DFT results

otherwise uncovered (10-10) surface of AlN, reaction Ga(C2H5)3(g) + NH2* → NH(Ga(C2H5)2)* + C2H6(g) (exchange with a surface group; the two bonds swap partners) at a surface Al atom, H on an adjacent N, 1.23 nm² surface cell; r²SCAN+rVV10 (remark: crowded by its periodic images); d(Ga–N) at the TS (bond formed) 1.97 Å; d(C–H) at the TS (bond formed) 1.42 Å; transition-state interatomic distance of the Ga–C bond broken in the reaction 2.28 Å; transition-state interatomic distance of the N–H bond broken in the reaction 1.36 Å; ν_i(TS), lower bound 1471 1/cm